formula  system  method  remark  most stable defect charge state with the Fermi energy at the amorphous In2O3 valence-band edge [e]  defect charge state with the Fermi level at the conduction band edge of amorphous In2O3 [e]
O_i near the a-HfO2/a-In2O3 interface  3.4 Å from interface 2 in a-HfO2, coordinated by 3 Hf and 1 O in the 0 charge state and by 3 Hf in the -2 charge state  HISS  one site in one model; shallow levels aren't counted; its depth differs with its charge  0.00  -2